CaCu5-type LaCu5 (P6/mmm)
functional: GGA-PBEsol
electronic density of states near the Fermi level (within about 0.4 eV): 0.597 states/eV per atom

CuAu-type BiNa, neutral point defect Bi_i, 32 atoms per supercell
functional: GGA-PBE
electronic density of states near the Fermi level (within about 0.4 eV): 0.376 states/eV per atom